* ReMoSe$_{4}$ (space group P$\bar{6}$m2): PET-MAD-S 1.6 (machine-learned potential) (remark: doubtful: it includes the strain energy of another functional's geometry) ΔE$_{f}$ -0.42 eV per atom
* SnPbS$_{3}$ (space group R3m): DFT-LDA (remark: doubtful: it includes the strain energy of another functional's geometry) ΔE$_{f}$ -0.44 eV per atom
* Fe3Pb (space group Fm-3m): MACE-MPA-0 (machine-learned potential) ΔE$_{f}$ 0.44 eV per atom
* HfWO4 (space group Pc): r2SCAN meta-GGA (remark: doubtful: it includes the strain energy of another functional's geometry) ΔE$_{f}$ -2.78 eV per atom
* NbMo$_{3}$S$_{8}$ (space group P$\bar{6}$m2): PBEsol+D3(BJ)-ATM ΔE$_{f}$ -1.11 eV per atom
* AuAgPd$_{2}$ (space group Fm$\bar{3}$m): PET-OMat-S (machine-learned potential) ΔE$_{f}$ -0.07 eV per atom
* Ba2BiNbO6 (space group P4/mmm): MACE-MPA-0 (machine-learned potential) ΔE$_{f}$ -2.47 eV per atom
* CuCo (space group P-3m1): DFT (PBEsol) (remark: doubtful: it includes the strain energy of another functional's geometry) ΔE$_{f}$ 0.09 eV per atom
* NbSnSe2Te2 (space group P2/m): DFT (PBE) (remark: doubtful: it includes the strain energy of another functional's geometry) ΔE$_{f}$ -0.37 eV per atom
* Ti$_{5}$NbHf$_{2}$Si$_{8}$ (space group Pmm2): MACE-MPA-0 (machine-learned potential) ΔE$_{f}$ -0.49 eV per atom
* Fe$_{5}$Ti$_{3}$ (space group Im$\bar{3}$m): r2SCAN meta-GGA (remark: doubtful: it includes the strain energy of another functional's geometry) ΔE$_{f}$ -0.13 eV per atom
* Cu$_{2}$AgPt (space group P2): r2SCAN meta-GGA (remark: doubtful: it includes the strain energy of another functional's geometry) ΔE$_{f}$ -0.01 eV per atom
* GeSb$_{2}$Se$_{4}$ (space group R$\bar{3}$m): DFT-LDA (remark: doubtful: it includes the strain energy of another functional's geometry) ΔE$_{f}$ -0.09 eV per atom
* HfZr3Se8 (space group P-42m): SevenNet-0 (machine-learned potential) ΔE$_{f}$ -1.18 eV per atom
* ordered Hf$_{0.5}$Zr$_{0.5}$O$_{2}$ (space group P$\bar{4}$m2): MACE-MPA-0 (machine-learned potential) ΔE$_{f}$ -3.59 eV per atom
* Sn7Ge3Si2 (space group P3m1): DFT (PBE) ΔE$_{f}$ 0.10 eV per atom
* NiCoSi$_{4}$ (space group P4/mmm): DFT-LDA ΔE$_{f}$ -0.56 eV per atom
* Ge$_{2}$SbSe$_{2}$I$_{3}$ (space group Cmcm): DFT-LDA (remark: doubtful: it includes the strain energy of another functional's geometry) ΔE$_{f}$ -0.40 eV per atom
* Mo$_{3}$W$_{4}$ (space group Fmmm): PET-OMat-S (machine-learned potential) ΔE$_{f}$ -0.01 eV per atom
* GaIn$_{6}$Sb$_{7}$ (space group R3m): PET-OMAD-S (machine-learned potential) ΔE$_{f}$ -0.07 eV per atom
* TiAl$_{2}$PbO$_{6}$ (space group I$\bar{4}$2m): SevenNet-0 (machine-learned potential) ΔE$_{f}$ -2.40 eV per atom
* WTi$_{3}$C$_{4}$ (space group Pm$\bar{3}$m): DFT (PBEsol) ΔE$_{f}$ -0.76 eV per atom
* ordered Hf$_{0.5}$Ti$_{0.5}$Te$_{2}$ (space group Pc): DFT (PBEsol) ΔE$_{f}$ -0.57 eV per atom
* Ag$_{2}$AuIrLu$_{4}$ (space group R$\bar{3}$m): r2SCAN meta-GGA (remark: doubtful: it includes the strain energy of another functional's geometry) ΔE$_{f}$ -0.73 eV per atom